DFT results

Compound	Symmetry	Method	Δn	Refractive index (RI)
InGa₂AlO₆	Cm	r2SCAN, of the electrons alone, at long wavelengths	0.041	1.911
Sr₂LaSbO₆	P2₁/c	HSE06, of the electrons alone, at long wavelengths	0.014	1.900